* La₅Pd₂Au (space group I4/mcm, no. 140): r2SCAN minimum Pd–Pd interatomic distance 2.96 angstrom, La–Pd nearest-neighbor distance 3.09 angstrom, La–Au nearest-neighbor distance 3.36 angstrom
* Ba3Ag3Sn8 (space group C2/m): r2SCAN atomic volume 29 Å3/atom
* Sr₂Al₂Ge₂P (space group C2/m, no. 12): r2SCAN imaginary part of the dielectric constant due to interband transitions at 0.5 eV 5.3, imaginary part of the dielectric constant due to interband transitions at 0.75 eV 5.5, imaginary part of the dielectric constant due to interband transitions at 1 eV 7.3, imaginary part of the dielectric constant due to interband transitions at 1.25 eV 9.1, imaginary part of the dielectric constant due to interband transitions at 1.5 eV 13, imaginary part of the dielectric constant due to interband transitions at 2 eV 9.7
* AgAuH₂F₈ (space group C2/m, no. 12): r2SCAN+rVV10 energy above the convex hull 53 meV/atom, atomisation energy per atom 2.87 eV per atom, volumetric mass density 5.17 g/cm³, formation energy with SOC -1.332 eV per atom
* K3PaSn2Te6 (space group C2/m): r2SCAN+rVV10 shifted to the HSE06 gap calculated blueshift of the absorption onset from the bandgap 0.34 eV, energy at which direct absorption first reaches 10 per micrometre 2.14 eV, direct-transition absorption coefficient α(589 nm) 8.3 per μm, ideal solar conversion efficiency of a 0.5 micron thick PV cell without phonon-assisted absorption 20.7 %
* Ag₃Zn₂Ga₂ (space group C2/m, no. 12): r2SCAN imaginary part of the dielectric constant due to interband transitions at 3 eV 9.8, imaginary part of the dielectric constant due to interband transitions at 5 eV 3.2
* Pd3PtGa (space group Pnma): r2SCAN intraband plasma frequency 3.35 eV, vF,rms 2.78 ×10⁵ m/s, product of resistivity and mean free path 14.3 ×10⁻¹⁶ Ω m², minimum plasma energy ħω_p 3.07 eV, largest intraband plasma frequency 3.55 eV, ρ0λ along the best axis 12.3 ×10⁻¹⁶ Ω m²
* Pd8Si2As (space group C2/m): r2SCAN C44 71.6 GPa, C55 30.3 GPa, C66 60.3 GPa, C15 -16.7 GPa, C25 5.2 GPa, C35 3.3 GPa
* C₆H₁₂BO₄N₂Br (space group P1, no. 1): r2SCAN+rVV10 H–N nearest-neighbor distance 1.02 angstrom, C–H nearest-neighbor distance 1.09 angstrom, C–O nearest-neighbor distance 1.28 angstrom, B–O nearest-neighbor distance 1.42 angstrom, H–Br nearest-neighbor distance 2.30 angstrom
* Rb₃PaGe₂Se₆ (space group C2/m, no. 12): r2SCAN+rVV10 energy above the convex hull 58 meV/atom, atomisation energy per atom 3.93 eV per atom, volumetric mass density 5.20 g/cm³, formation energy with SOC -1.126 eV per atom
* Y4GaAl12 (space group Im-3m): r2SCAN imaginary part of the dielectric constant due to interband transitions at 0.5 eV 116, imaginary part of the dielectric constant due to interband transitions at 0.75 eV 57, imaginary part of the dielectric constant due to interband transitions at 1 eV 46, imaginary part of the dielectric constant due to interband transitions at 1.25 eV 45, imaginary part of the dielectric constant due to interband transitions at 1.5 eV 43, imaginary part of the dielectric constant due to interband transitions at 2 eV 32
* FeNi₂RhN (space group P4/mmm, no. 123): r2SCAN reflectance at 450 nm 47 %, reflectance at 550 nm 51 %, reflectance at 633 nm 54 %, reflectance at 650 nm 54 %
* Ca₂Pd₃CuSb₄ (space group P-4m2, no. 115): r2SCAN density of states at the Fermi level with spin-orbit coupling 0.34 per eV per atom
* C₁₇H₁₄O₃ (space group Cmc2₁, no. 36): r2SCAN+rVV10 C44 5.6 GPa, C55 3.6 GPa, C66 5.1 GPa
* ordered Zr₀.₅Ti₀.₅Zn (space group P4/mmm, no. 123): r2SCAN (remark: metallic, and in good metals electrons carry most of the heat) ratio of bulk modulus to shear modulus 2.08, longitudinal elastic wave velocity (vl) 5.41 km s⁻¹, sound velocity vT (shear mode) 2.93 km s⁻¹, Debye velocity 3.27 km s⁻¹, θ_Debye 380 K, theoretical minimum κL 0.96 W m-1 K-1
* Zr₆IrSn (space group Pm-3, no. 200): r2SCAN B 120 GPa
* NaPaBrCl₄ (space group C2/m, no. 12): r2SCAN+rVV10 atomic volume 33 Å3/atom
* BaCaSiO₄ (space group P2₁/m, no. 11): r2SCAN ratio of bulk modulus to shear modulus 2.63, longitudinal elastic wave velocity (vl) 4.93 km s⁻¹, sound velocity vT (shear mode) 2.48 km s⁻¹, Debye velocity 2.78 km s⁻¹, θ_Debye 335 K, theoretical minimum κL 0.90 W m-1 K-1
* Ca₂Pd₅Sn (space group I4mm, no. 107): r2SCAN density of states at the Fermi level with spin-orbit coupling 0.25 per eV per atom
* Cs4P2Se6·4H2O (space group Pnnm): r2SCAN hole effective mass along the c axis 0.89 m_0, hole effective mass along the b axis 2.7 m_0, hole mass along the a-axis 7.3 m_0
* TiRu6Ga5 (space group Cmmm): r2SCAN (remark: metallic, and in good metals electrons carry most of the heat) ratio of bulk modulus to shear modulus 2.16, longitudinal elastic wave velocity (vl) 6.02 km s⁻¹, sound velocity vT (shear mode) 3.22 km s⁻¹, Debye velocity 3.60 km s⁻¹, θ_Debye 448 K, theoretical minimum κL 1.2 W m-1 K-1
* Sc₃Ir₂PdAl₃ (space group P-62m, no. 189): r2SCAN imaginary part of the dielectric constant due to interband transitions at 0.5 eV 77, imaginary part of the dielectric constant due to interband transitions at 0.75 eV 61, imaginary part of the dielectric constant due to interband transitions at 1 eV 41, imaginary part of the dielectric constant due to interband transitions at 1.25 eV 25, imaginary part of the dielectric constant due to interband transitions at 1.5 eV 23, imaginary part of the dielectric constant due to interband transitions at 2 eV 19
* FrPtIO₆ (space group P312, no. 149): r2SCAN shifted to the HSE06 gap energy at which direct absorption first reaches 1 per micrometre 3.89 eV, calculated blueshift of the absorption onset from the bandgap 0.10 eV, energy at which direct absorption first reaches 10 per micrometre 4.31 eV, direct-transition absorption coefficient α(589 nm) 0.00 per μm, ideal solar conversion efficiency of a 0.5 micron thick PV cell without phonon-assisted absorption 0.1 %
* Sc₆C₂PSe₃ (space group C2/m, no. 12): r2SCAN C_abs/V of a small sphere in water (400–700 nm) 10 μm²/μm³, C_abs/V of a small sphere in water (700–1350 nm) 2.4 μm²/μm³